DFT results

Crystal  Space group  Case  Theory  Remark  Surface energy [J/m²]
Ga5N2PAs2  R3m  (11-20) surface, 3.6 Å film  PET-OMat-S (machine-learned potential)  -  0.16
Sc3IrGa5  P-62m  (10-10) surface, 11.4 Å film  HSE06 hybrid DFT  doubtful: it includes the strain energy of another functional's geometry  1.63
(010) Pt5NiGe3 surface  Amm2  17.3 Å film  WC  doubtful: it includes the strain energy of another functional's geometry  1.52
(110) BaSr3Zn2 surface  C2/m  4.3 Å film  DFT (PBEsol)  -  0.50